BaS2 (space group Cmce); HSEsol; E_f -1.57 eV per atom
MgGeBi2 (space group P3m1); r2SCAN+rVV10; E_f -0.02 eV per atom
NiMnAl2O6 (space group R3); r2SCAN+U; E_f -2.47 eV per atom
Sr2ZnSiS5 (space group P21/c); r2SCAN meta-GGA; E_f -1.59 eV per atom
Al11As7Te6 (space group F-43m); HSE06 hybrid DFT; E_f -0.57 eV per atom
Sr2YMnO5 (space group P21/m); r2SCAN+U; E_f -3.03 eV per atom
rhombohedral Bi (space group R-3m); r2SCAN+rVV10; E_f 0.00 eV per atom
PtGe3 (space group R-3m); r2SCAN meta-GGA; E_f -0.16 eV per atom